First-principles data

Compound & Symmetry & System & Functional & Result \\
\hline
Ti$_5$CuBi$_3$ & P6$_3$/mcm, no. 193 & - & r2SCAN & occupation n_6p per Bi atom 3.7; centroid of the occupied Bi 6p PDOS (E$_F$ = 0) -3.84 eV \\
Ca$_3$MgPd$_2$ & Immm, no. 71 & - & r2SCAN & bulk modulus B 43 GPa \\
La6Ge2SiSe3 & C2/m & - & r2SCAN+rVV10 & occupation n_5d per La atom 2.0; occupation n_4f per La atom 0.1; centroid of the occupied La 4f PDOS (E$_F$ = 0) -1.33 eV; occupation n_4s per Ge atom 1.4; centroid of the occupied Ge 4s PDOS (E$_F$ = 0) -7.09 eV; occupation n_4p per Ge atom 3.1 \\
La$_4$Ni$_3$Sn$_8$ & Pmm2, no. 25 & 119Sn Mössbauer spectroscopy & r2SCAN & average Mössbauer isomer shift (IS) referenced to CaSnO$_3$ or SnO$_2$ 1.92 mm/s \\
Cu$_2$HgSiTe$_3$S & Cm, no. 8 & - & r2SCAN+rVV10 & elastic stiffness C11 90.4 GPa; elastic stiffness C12 29.4 GPa; elastic stiffness C13 51.0 GPa; elastic stiffness C22 107 GPa; elastic stiffness C23 50.3 GPa; elastic stiffness C33 77.8 GPa \\
Ba$_2$UVS$_6$ & Fm$\bar{3}$m, no. 225 & - & HSE06 & theoretical electronic band gap 0.9 eV \\
Cs$_2$CoI$_5$ & I4mm, no. 107 & - & r2SCAN+U+rVV10 & electron effective mass 1.10 mₑ \\
SrY$_2$Mg$_3$ & P4/mmm, no. 123 & - & r2SCAN & elastic stiffness C11 47.1 GPa; elastic stiffness C12 28.9 GPa; elastic stiffness C13 26.2 GPa; elastic stiffness C33 49.1 GPa; elastic stiffness C44 31.0 GPa; elastic stiffness C66 37.8 GPa \\
Sr$_2$PoO$_4$ & Pbam, no. 55 & - & r2SCAN & electron effective mass 0.66 mₑ \\
AuBe5-type UNi$_5$ & - & - & r2SCAN & imaginary part of the dielectric constant due to interband transitions at 3 eV 17; imaginary part of the dielectric constant due to interband transitions at 5 eV 9.6 \\
Mg$_2$In$_8$Sn & P4/mmm, no. 123 & - & r2SCAN & imaginary part of the dielectric constant due to interband transitions at 0.5 eV 168; imaginary part of the dielectric constant due to interband transitions at 0.75 eV 102; imaginary part of the dielectric constant due to interband transitions at 1 eV 89; imaginary part of the dielectric constant due to interband transitions at 1.25 eV 57; imaginary part of the dielectric constant due to interband transitions at 1.5 eV 41; imaginary part of the dielectric constant due to interband transitions at 2 eV 19 \\
MgNiAl$_2$ & Cmcm, no. 63 & - & r2SCAN & elastic stiffness C11 139 GPa; elastic stiffness C12 59.0 GPa; elastic stiffness C13 83.0 GPa; elastic stiffness C22 154 GPa; elastic stiffness C23 58.9 GPa; elastic stiffness C33 155 GPa \\
Mg$_3$Pd$_{12}$In & P4/mmm, no. 123 & - & r2SCAN & imaginary part of the dielectric constant due to interband transitions at 0.5 eV 108; imaginary part of the dielectric constant due to interband transitions at 0.75 eV 54; imaginary part of the dielectric constant due to interband transitions at 1 eV 25; imaginary part of the dielectric constant due to interband transitions at 1.25 eV 17; imaginary part of the dielectric constant due to interband transitions at 1.5 eV 18; imaginary part of the dielectric constant due to interband transitions at 2 eV 18 \\
Ti8Bi2Te & C2/m & - & r2SCAN & elastic stiffness C44 67.2 GPa; elastic stiffness C55 58.8 GPa; elastic stiffness C66 28.4 GPa; elastic stiffness C15 4.4 GPa; elastic stiffness C25 13.0 GPa; elastic stiffness C35 -10.2 GPa \\
Hf$_3$Ni$_2$PtZn$_3$ & P$\bar{6}$2m, no. 189 & - & r2SCAN & atomic volume 16 Å^3/atom \\
Mg$_2$Pd$_3$Ag$_2$ & R$\bar{3}$m, no. 166 & - & r2SCAN & average net Bader charge per Mg atom 1.58 e; average net Bader charge per Pd atom -0.93 e; average net Bader charge per Ag atom -0.19 e \\